| crystal | case | functional | remark | ΔE_seg (bulk Cu substitutional reference, negative = exothermic segregation) [eV] |
|---|---|---|---|---|
| Ni impurity at a Σ19 [11̄0](331) symmetric tilt GB in fcc Cu | solute swapped for a Cu atom 3.5 Å from the plane of the boundary, one per 1.11 nm² of boundary area | r2SCAN | this method missed its lab check | 0.01 |